First-principles data

monoclinic La2IrRh2Hg (C2/m) by DFT-r2SCAN → mean distance from Rh to its 12 nearest neighbours 3.016 Å, mean distance from Ir to its 12 nearest neighbours 3.015 Å
monoclinic CrRh5 (Cm) by DFT-PBEsol → mean distance from Rh to its 12 nearest neighbours 2.657 Å
InRhCu10 (Cm) by DFT-r2SCAN → mean distance from Rh to its 12 nearest neighbours 2.634 Å, mean distance from In to its 12 nearest neighbours 2.653 Å
V4CoRh5Pt2 (C2/m) by DFT-r2SCAN → mean distance from Rh to its 12 nearest neighbours 2.674 Å, mean distance from Co to its 12 nearest neighbours 2.647 Å